Computed values

Crystal, Symmetry, System, Theory, Remark, Result
α-cristobalite SiO2(101) with 4.9 F per nm², -, "ligand transfer F* + Hacac → acac* + HF, which hands acac to a top Si atom (originally bonded to 3 O and 1 F), 1.63 nm² cell", HSE06-D3(BJ)//r²SCAN+rVV10, r2SCAN+rVV10 missed its lab check on barriers, reaction barrier with respect to the adsorbed reactant 1.26 eV; energy of the transition state relative to the isolated reactants 0.74 eV; reverse activation barrier relative to the adsorbed products 0.42 eV
beta-Si3N4, -, "N-site Sb, N site surrounded by 3 Si atoms averaging 1.74 Å away, m_tot(q = +1) = 1 μB, m_tot(q = 0) = 0 μB", DD-r²SCAN + one-dimensional multiphonon theory with HSE06 coupling, "it has rearranged away from the named sites; one charge is never the lowest (negative U); from an extrapolated curve; other routes probably dominate; such values missed their lab check badly, and real capture can be far faster", "direct multiphonon-emission cross section for valence-band hole capture at 300 K, q = 0 3.7e-21 cm²"
"HfO2, polar orthorhombic phase (Pca21)", -, "(001) film, +3% biaxial strain, single domain, axis 1 = long axis, axis 3 ∥ P (fluorite reference)", LDA, not checked against measurements, "effective thin-film piezoelectric coefficient d33,f (substrate-clamped, along the surface normal) -6.77 pm/V"
the reaction C2H4* → CH2CH* + H* on Ir(111) precovered with 7.8 CH per nm², -, 1.03 nm² cell, optB88-vdW//rev-vdW-DF2, not checked against measurements, reaction energy with each species adsorbed separately 0.08 eV
a single Ru adatom on graphene, -, -, r²SCAN+rVV10, this method missed its lab check on metal adatoms, "adatom adsorption energy, E_ads = E(slab+atom) − E(slab) − E(atom) -1.402 eV"
reaction 3 [AlH(CH3)2]2(g) + 1/2 [ScCl3]2(g) → Al3Sc(s) + 3 Al(CH3)2Cl(g) + 6 CH4(g), -, -, optB88-vdW//rev-vdW-DF2, "this method missed its lab check, putting depositions too far uphill", "ZPE-uncorrected reaction energy (electronic energies only) -1.56 eV; reaction free energy ΔG(T = 200 °C, pi = 1 bar for each gas) -4.31 eV; reaction free energy ΔG(T = 300 °C, pi = 1 bar for each gas) -4.93 eV; reaction free energy ΔG(T = 400 °C, pi = 1 bar for each gas) -5.53 eV"
amorphous InGaZnO4 generated with a cooling rate of 3 K/ps, -, "O atom (bonded to 2 In and 1 Ga; 2.77 Å from the defect) at interstitial H (charge +1; as a hydroxyl; nearest metals Zn at 2.3 Å, Ga at 2.4 Å, Zn at 2.4 Å, In at 2.6 Å and Zn at 2.7 Å)", r2SCAN, such values missed their lab check; a learned potential made the glass, ¹⁷O quadrupole coupling C_Q (eQV_zz/h) 4.21 MHz; quadrupolar asymmetry 0.34
MoO2F(ads) → MoO2(ads) + F(ads) on the Mo(111) surface, -, -, r²SCAN+rVV10//rev-vdW-DF2, the same calculation in rev-vdW-DF2 missed its lab check; the saddle has no imaginary mode on a rigid slab, energy barrier for the surface reaction from the adsorbed initial state 0.40 eV
amorphous oxide of In and Zn in the atomic ratio 1:1, -, "O atom (neighbours Zn at 1.91 Å (which has 4 O), Zn at 1.97 Å (3 O), In at 2.18 Å (5 O), In at 2.48 Å (6 O); 3.02 Å from the defect) at interstitial H (charge -1; as H on metal; nearest metals Zn at 1.6 Å, Zn at 1.8 Å, In at 2.6 Å, In at 2.8 Å and Zn at 3.2 Å)", LAK on r²SCAN geometries, such values missed their lab check; a learned potential made the glass; usually not the lowest form at this charge; includes a lasting rearrangement of the glass, ¹⁷O quadrupole coupling C_Q (eQV_zz/h) 2.23 MHz; quadrupolar asymmetry 0.64
bare Cu(111) slab, -, "reaction [C2F3O2]* + Ru(tmm)(CO)3 → [C2F3O2]Ru(tmm)(CO)2* + CO (Ru(tmm)(CO)3 = tricarbonyl(trimethylenemethane)ruthenium) at a full inhibitor layer of CF3COOH (bound by CF3COOH → C2O2F3* + ½ H2; 6.1 per nm²), 1.48 nm² supercell, gas pressure 10 Pa", transition-state theory on rev-vdW-DF2//r²SCAN+rVV10, not checked against measurements; with estimated vibrations, "Arrhenius desorption energy E_des of the gaseous product, T = 250 °C 0.17 eV; log10(k_des/s⁻¹) of the gaseous product at 250 °C 12.4"
aqueous-phase conversion of Mo(O)2(OH)(OMo(O)2(OH)) and H3PO4 into P(O)(OH)2(OMo(O)2(OH)) and Mo(O)2(OH)2, -, "purely implicit solvation in pure water, undissociated molecules at 1 M", ωB97M-V/SMD//B3LYP-D4, checked against only a few measurements, reaction free energy at 25 °C 11.1 kJ mol⁻¹; change in electronic energy on reaction 11.8 kJ mol⁻¹
elementary step RhCl2* → RhCl* + Cl* on Si-covered Rh(111) with 15.9 preadsorbed Si atoms per nm², -, supercell area of 1.01 nm², optB88-vdW//rev-vdW-DF2, this method puts whole depositions too far uphill; a bond is so stretched that an adsorbate may be little more than its pieces, reaction energy with each species adsorbed separately 0.02 eV
InP (F-43m) with Si on 6.25% of the P sites (1.2×10²¹ cm⁻³), -, "periodic array of neutral dopants, at the undoped r2SCAN+rVV10 lattice, no spin-orbit coupling", r2SCAN, the same calculation in HSE06 missed its lab check, calculated energy gap change of the dopant-free host with an equal number of holes in a homogeneous neutralizing background 0.024 eV; absorption-edge blueshift for the pristine host with as many holes and a uniform compensating background 0.541 eV; optical mass m_opt with the acceptors replaced by host atoms and jellium at the same hole count 0.547 m_0; unscreened plasma energy of the undoped host at the same hole concentration with a jellium background 1.76 eV
the reaction CH2CHC* → CHCHC* + H* on Si-terminated TiSi(210) (axes b < c < a), -, -, r²SCAN+rVV10//rev-vdW-DF2, the same calculation in rev-vdW-DF2 missed its lab check, energy barrier for the surface reaction from the adsorbed initial state 0.90 eV
reaction 2 Co(iPr-amd)2(g) + 9 Al(N(CH3)2)3(g) → Co2Al9(s) + 17 CH3CHCH2(g) + 35 HCN(g) + 93/2 H2(g), -, "iPr-amd: N,N'-diisopropylacetamidinate", optB88-vdW//rev-vdW-DF2, "this method missed its lab check, putting depositions too far uphill", "ZPE-uncorrected reaction energy (electronic energies only) 80.72 eV; reaction free energy ΔG(T = 200 °C, pi = 1 bar for each gas) 6.12 eV; reaction free energy ΔG(T = 300 °C, pi = 1 bar for each gas) -6.61 eV; reaction free energy ΔG(T = 400 °C, pi = 1 bar for each gas) -19.40 eV"
triclinic ordered GeSe0.75S0.25, "P-1, triclinic", "Ge-site Cu, ordered alloy, Wyckoff 2i, site coordination 1 S + 2 Se, d_avg = 2.53 Å", HSE06, may be too deep; less sure for a partly filled d or f shell; this method missed its lab check, (−/0) thermodynamic transition level above the valence band edge 0.07 eV; (−/0) thermodynamic transition level below the conduction band edge 1.40 eV
"amorphous WO3 with an OH density of 4.1 nm⁻², as a model of native W oxide", -, "reaction O-H* + MoCl5 → O-MoCl4* + HCl, 1.46 nm² supercell, gas pressure 10 Pa", transition-state theory on optB88-vdW//r²SCAN+rVV10, r2SCAN+rVV10 missed its lab check on sticking probabilities; a lower path may exist; one patch of a glass that a learned potential made, "Arrhenius activation energy Ea with the adsorbed state as initial state, T = 250 °C 1.03 eV; log10 of the rate constant from the adsorbed state in s⁻¹ at 250 °C 3.9; log10(k_rev/s⁻¹) at 250 °C 12.1; log10 of the reaction probability per surface collision at 250 °C -1.9"
CHNH2 adsorbed on Ni/Si-terminated NiSi(111), -, -, RPBE//rev-vdW-DF2, the same calculation in rev-vdW-DF2 missed its lab check, "formation energy (gas-phase references: CH4, NH3, H2) 1.21 eV"
gas-phase conversion of GeCl4 to GeCl3OCH3 via protonolysis by CH3OH with release of HCl, -, -, transition-state theory with Eckart tunneling on r²SCAN-D4//ωB97X-D3(BJ), the same calculation in ωB97M-V missed its lab check on rates, common logarithm of the high-pressure limiting rate coefficient in cm³ molecule⁻¹ s⁻¹ at 100 °C -22.0; common logarithm of the high-pressure limiting rate coefficient in cm³ molecule⁻¹ s⁻¹ at 200 °C -20.3; common logarithm of the high-pressure limiting rate coefficient in cm³ molecule⁻¹ s⁻¹ at 300 °C -19.2; common logarithm of the high-pressure limiting rate coefficient in cm³ molecule⁻¹ s⁻¹ at 400 °C -18.3
Te + Tl system (two neutral atoms in free space), -, "lowest-energy state found, with respect to the isolated atoms", scalar-relativistic Hartree-Fock, "not checked against measurements; lacks spin-orbit coupling, which matters here", two-body interaction energy at 2 Å separation 4.590 eV; two-body interaction energy at 2.2 Å separation 1.086 eV; two-body interaction energy at 2.4 Å separation -0.394 eV
amorphous In-Ga-Zn oxide (In:Ga:Zn = 1:4:1), -, "O atom (bonded to 1 In and 2 Ga; 2.68 Å from the defect) at interstitial H (charge +1; as a hydroxyl; nearest metals In at 2.4 Å, Ga at 2.5 Å, Ga at 2.6 Å, Ga at 2.8 Å and Ga at 3.0 Å)", HSE06 on r²SCAN geometries, such values missed their lab check; a learned potential made the glass, ¹⁷O quadrupole coupling C_Q (eQV_zz/h) 6.03 MHz
(001)Si/SiO2 structure (model no. 2), -, "O atom (bonded to 2 Si at 1.62 to 1.64 Å with an angle of 142°; 3.5 Å from the defect's centre; 1.4 Å into the amorphous SiO2 from the interface) at a Si dangling bond (backed by three Si, a model of the Pb1 centre) (charge +1; 1.4 Å into the Si from the interface) in a stack", PBEsol ΔSCF on HSE06 geometries, atoms' shifts narrowly missed their lab check; one small model of the interface, "O 1s CLS vs. mean BE inside defect-free a-SiO2 0.02 eV; ΔE_init(O 1s) relative to the mean binding energy inside defect-free a-SiO2 0.66 eV; ΔBE(O 1s), final-state component, w.r.t. avg. BE inside defect-free a-SiO2 -0.64 eV"
transition structure for gas-phase silyl-group transfer between WF6 and SiHCl3 to form W(SiCl3)F5 and HF, -, along the singlet reaction coordinate, ωB97X-D3(BJ), -, length of the W-F bond being cleaved 2.12 Å; order of the breaking tungsten-fluorine bond from Mayer analysis 0.53; length of the H-Si bond being cleaved 1.81 Å; order of the breaking hydrogen-silicon bond from Mayer analysis 0.30; forming W–Si bond length 2.85 Å; MBO of the forming W–Si bond 0.55
pseudomorphic Mg film on W(100), -, -, r²SCAN+rVV10, this method missed its lab check on wetting; the slab's magnetism may be an artefact, "energy change per atom on transferring metal from its unstrained bulk to monolayer 1 (negative when it wets) -1.46 eV; energy per atom to add ML 2, referenced to strain-free bulk metal 0.01 eV; energy per atom to add ML 3, referenced to strain-free bulk metal 0.04 eV; surface energy change Δγ at 1 ML, with the film metal referenced to its bulk -2.34 J/m2; monolayer binding energy per adatom, relative to atoms in vacuum, for the first ML (> 0 if bound) 3.28 eV; energy per film atom to move the first monolayer from on top of the substrate to just below its top layer 3.75 eV"